{"formula": "Zn3As2", "sg": "P42/nmc, No. 137", "xc": "r2SCAN+D4", "a-axis length [angstrom]": 8.282, "c-axis lattice parameter [angstrom]": 11.678, "measured": "a = 8.32, c = 11.76 Å (Zn3P2 type)"}